First-principles data

an N vacancy with added H near the interface of HfO2 on GaN(0001), 1.5 Å into the GaN from interface 1, the Ga face, (0001), of GaN against HfO2 by r2SCAN meta-GGA (remark: one site in one model; the defect moves or rebonds away from this site; includes a wider rearrangement of the stack; its depth differs with its charge; not checked against measurements) → energy to release H into an interstitial site 5.1 Å into GaN, Fermi level at the GaN conduction-band minimum 0.45 eV